Calculated properties

formula	space group	case	functional	remark	result
Au2BaGeTe4	I222	-	PBEsol+D3(BJ)	-	calculated smallest direct gap 0.152 eV
PdZr2H2	I4/mmm	-	HSE12s+SOC	-	calculated band gap 0.0 eV
tungstyl chloride	Cc	free-standing 2D crystal, 3 layers	HSE12s	-	electron affinity 5.8 eV
ordered Mg0.5Zn0.5Ga3	P4/mmm	Si(Ga) center (next to 8 Ga, 2 Mg and 2 Zn), 1 in 24	DFT-r2SCAN	-	substitution energy 0.7 eV
AlIn5As6	C2	Sn(Al) center, 1 in 4	PET-OMAD-S+D3(BJ) (machine-learned potential)	-	substitution energy 0.7 eV
In4Co2Sc3	P-6	neutral v(Co) center (9-fold site), 27-atom cell, from the pure elements	r2SCAN+rVV10	doubtful: it includes the strain energy of another functional's geometry	formation energy 1.2 eV
WTaSi4(110) slab	P4/mmm	11.4 Å film	SOGGA	-	surface energy 2.7 J/m2
CaRh3O4	Pm-3n	-	DFT-r2SCAN	-	lattice constant a 5.680 Å
CoScCa3O6	R-3c	Mg(Co) center, 1 in 4	BLYP	doubtful	calculated widest gap near the Fermi level 1.397 eV
MgCuSTe	Cc	-	DFT-r2SCAN	doubtful: it includes the strain energy of another functional's geometry	energy of mixing from Cu2STe and Mg2STe in the I-42d structure 111.9 meV/atom
ordered InP0.25As0.75	R-3m	neutral v(P) center, 32-atom cell	DFT-r2SCAN	-	mean outward shift of the defect site's first shell of neighbours 0.180 Å; largest shift of a host atom 0.182 Å
Al2Ga2Co3	R-3m	-	DFT-HSE06	-	density of states within about 0.2 eV of the Fermi level 0.500 states/eV per atom